## Mg4Se3Te (P3m1)
DFT-r2SCAN results
effective mass of electrons: 0.22 m0